Computed values

Mo(110), with half a layer of O in threefold hollows (2×1), surface Mo atom (bonded to O and 10 Mo, and to Cl of the adsorbate; 1.1 Å below the adsorbate-free surface's top heavy atom; one of 2 alike) beside intact adsorbed HfCl4, coverage 0.89 per nm²; PBEsol ΔSCF on r2SCAN+rVV10 geometries (remark: its lab check passed, but had no case like this; at best metastable, as a reacted form is lower); Mo 3d5/2 BE (vs. EF, one-point calibration to experiment) 227.97 eV; Mo 3d5/2 chemical shift referenced to the substrate's own Mo 3d5/2 line 0.08 eV
a (001) superlattice of rutile TiO2 and GeO2, 3 and 1 cation planes in turn, stress-free; HSE06 on r2SCAN+rVV10 geometries (remark: not checked against measurements); total energy minus that of 0.75 rutile TiO2 and 0.25 rutile GeO2 combined 64.1 meV per formula unit
gas-phase dissociation SiCl2(NH3)⁻ (in loosely held pieces) → SiCl(NH3)⁻ (as loosely held pieces) + Cl; ωB97M-V//ωB97X-D3(BJ) (remark: not checked against measurements); energy change on dissociation at 0 K 4.54 eV
(10-10)-oriented AlN whose outermost Al atoms each carry one NH2 and whose outermost N atoms each carry one H, C atom (in C2H5Al; bonded to 3 H and C) of the adsorbed product of the step N-H* + N-AlEt2* → (N)2AlEt* + C2H6 (earlier: AlEt3 monomer binds at N-H and loses Et as C2H6), adsorbed at an areal density of 1.08/nm²; PBEsol ΔSCF on r2SCAN+rVV10 geometries (remark: not checked against measurements; the product may have lower forms); C 1s CLS (zero at C attached to 3 H and C in gas-phase AlEt3) -1.32 eV
β-Si3N4(0001) with 6.0 NH2 and 6.0 NH per nm², reaction N-SiCl3* + N2H4 → N-SiCl2(NHNH2)* + HCl (co-reactant's ligand exchange; following N-H* + SiCl4 → N-SiCl3* + HCl; the grafted Si is bonded to one NH of the surface), 1.50 nm² cell; transition-state theory on ωB97M-V//r2SCAN+rVV10 (remark: r2SCAN+rVV10 missed its lab check on barriers; the products lie above the transition state); log10(rate/s⁻¹) per free site from the gas at 1 Torr, 100 °C -1.8; log10(rate/s⁻¹) per free site from the gas at 1 Torr, 200 °C -1.2; log10(rate/s⁻¹) per free site from the gas at 1 Torr, 300 °C -0.9; log10(rate/s⁻¹) per free site from the gas at 1 Torr, 400 °C -0.6; log10 k_ads→TS (k in s⁻¹) at 100 °C 4.3; log10 k_ads→TS (k in s⁻¹) at 200 °C 6.2
Si + Ti system (two neutral atoms in free space), energetically most favorable electronic state identified; scalar-relativistic r2SCAN; energy of the HOMO with the atoms 1.6 Å apart -4.03 eV; energy of the HOMO with the atoms 1.8 Å apart -4.17 eV; energy of the HOMO with the atoms 2 Å apart -4.13 eV
the reaction Mo(N(CH3)2)4* → Mo(N(CH3)2)3* + N(CH3)2* on Si-terminated tetragonal MoSi2(112) precovered with 15.7 Si per nm², 1.65 nm² cell; harmonic transition-state theory on RPBE//rev-vdW-DF2 (remark: the surface itself rearranges; an adsorbed state may be short-lived; the layer rearranges into a lower form than its reference; the barrier may be too high, as the path starts above the reactants' lowest state; the search may have missed a lower arrangement of the layer; the layer is metastable); log10 kb (s⁻¹ per site, unit coverages) at 300 °C -9.2
pristine TiN(100), ordered monolayer of the carboxylic acid C7H6O2 (R-COOH → RCOO* + ½ H2, R = phenyl), 3.74 molecules/nm², 1 per cell; rev-vdW-DF2 (remark: not checked against measurements); energy of reaction per attached molecule starting from the unfunctionalised substrate and the gas (negative if downhill) -2.56 eV; reaction energy per unit area relative to the uncoated surface and gas-phase molecules (negative = favorable) -9.5 eV/nm²; bare-substrate work function 3.20 eV